Calculated properties

With DFT (r2SCAN), we obtain for ordered Mg$_{0.5}$Zn$_{0.5}$O in P4/mmm a magnetization M of 0.00 μ_B/atom.